Computed values

crystal & symmetry & system & theory & remark & result \\
\hline
dissociation of star-shaped C4* into CCC* and C* on Mo(110) & - & star-C4: three bare carbon atoms around a fourth & harmonic transition-state theory on RPBE//rev-vdW-DF2 & - & log10 of the forward rate constant in s⁻¹ at 200 °C 10.1; log10 of the forward rate constant in s⁻¹ at 300 °C 10.7; log10 of the forward rate constant in s⁻¹ at 400 °C 11.1; log10 of the reverse rate coefficient in s⁻¹ per surface site at 300 °C, for unit coverages of the reacting species -2.2 \\
3C-SiC (space group F-43m) doped with 1.8×10²¹ cm⁻³ As occupying 3.7% of the Si sites & - & neutral dopants in a periodic supercell, undoped r2SCAN lattice parameters, without SOC & HSE06 on r²SCAN geometries & not checked against measurements & ratio of free-electron concentration to dopant concentration 1; calculated band gap E$_g$ of the undoped host 2.224 eV \\
oxygen at a Σ7 (321)[-111] symmetrical tilt grain boundary in face-centered cubic copper & - & areal solute density 1.05 atoms/nm² & r2SCAN & this method missed its lab check & energy change on moving the solute from its most stable bulk Cu site to the most stable segregation site (negative if bound) -0.91 eV \\
the gas-phase dissociative ionization e⁻ + Ti(CH2SiMe3)Cl3 → Ti(CH2SiMe3)Cl2⁺ (rearranged) + Cl + 2 e⁻ & - & - & r²SCAN-D4//ωB97X-D3(BJ) & not checked against measurements & thermodynamic threshold (T = 0 K) 10.94 eV \\
gas-phase reaction SnH2(C2H4) → SnH2 + C2H4 & - & - & ωB97M(2)//PBE0-D3(BJ) & not checked against measurements & ΔH$_{diss}$(298 K) of the bond 54.0 kJ/mol \\
thermal ALD of IrAl on Al/Ir-terminated IrAl(110) from IrCp(CO)2, then AlH(CH3)2 & - & doses: 10 Pa for 2 s then 100 Pa for 10 s, with 5 s purges & a mean-field microkinetic model on r²SCAN+rVV10//rev-vdW-DF2 (worse than guessing on published processes) & this model missed its lab check; the model has no sink for the precursor's carbon, so any that stays limits growth; the cycles deposit an excess of the co-reactant's metal, with solid C favoured; the co-reactant alone keeps depositing its own metal & net Al loading per cycle at T = 400 °C 2.8 atoms/nm²; net Ir loading per cycle at T = 400 °C 0.00 atoms/nm² \\
β-Si3N4 & P63/m & S on N's site, 2c (on the threefold axis) N site, charge +1, no free-carrier scattering, 1e20 defects/cm³ & r²SCAN + T-matrix and Boltzmann transport & this method missed its lab check on dopants that give free carriers; the defect's scattering is probably a little low; this method makes the pure crystal's conductivity far too high & average phonon-defect scattering rate at 2 THz due to force-constant changes only 0.13 ns⁻¹; average phonon-defect scattering rate at 3 THz due to force-constant changes only 1.6 ns⁻¹; average phonon-defect scattering rate at 4 THz due to force-constant changes only 2.8 ns⁻¹; average phonon-defect scattering rate at 6 THz due to force-constant changes only 110 ns⁻¹; average phonon-defect scattering rate at 8 THz due to force-constant changes only 94 ns⁻¹; average phonon-defect scattering rate at 12 THz due to force-constant changes only 71 ns⁻¹ \\
ordered Hf$_{0.5}$Zr$_{0.5}$O$_2$ & Pc & Hf-site Mn ($\mathrm{Mn_{Hf}}$), net spin moment: 2 μB for charge +1, 3 μB for charge 0 & r2SCAN & the spin is unsure; may be a broken-symmetry spin state; the host also self-traps holes; such energies were too low in their lab check & E$_{abs}$ for hole photoemission to the valence band from q = +1 (vertical) 1.11 eV \\
O penetration into Pd(111) & - & 1.7 O atoms per nm², from the lowest-energy adsorption site to the lowest-energy subsurface site at depth ≤ 2.15 Å & r²SCAN+rVV10 + harmonic transition-state theory on rescaled rev-vdW-DF2 geometries and vibrations & - & decimal logarithm of the rate constant k in reciprocal seconds at 200 °C -11.7; decimal logarithm of the rate constant k in reciprocal seconds at 300 °C -7.4; decimal logarithm of the rate constant k in reciprocal seconds at 400 °C -4.4 \\
bare Ru(0001) & - & tetraisopropoxohafnium adsorbed on a full inhibitor layer of aniline (bound by aniline → C6H6N* + ½ H2; 1.9 per nm²), less one molecule per cell,, 1.57 nm² cell & rev-vdW-DF2//r²SCAN+rVV10 & not checked against measurements & ΔE$_{ads}$ for the molecularly adsorbed state (negative = stable) -2.09 eV \\
interstitial H in non-crystalline Ga-Zn oxide of metal ratio Ga:Zn = 2:1 & - & mean over 12 sites with 2 Ga around the hydroxyl's O, Fermi level at the conduction band minimum, against ½H2 & HSE06 & a learned potential made the glass; not checked against measurements & formation energy of the defect in the +1 charge state 0.03 eV \\
a-InZnO (In:Zn = 1:1) & - & In atom (bonded to 6 O; 3.15 Å from the defect) at interstitial H (charge +1; as a hydroxyl; nearest metals In at 2.5 Å, In at 2.6 Å, In at 2.9 Å, In at 3.2 Å and Zn at 3.2 Å) & LAK on r²SCAN geometries & such values missed their lab check, which had only other elements; a learned potential made the glass; includes a lasting rearrangement of the glass & ¹¹⁵In nuclear quadrupole coupling constant (C_Q) 235 MHz \\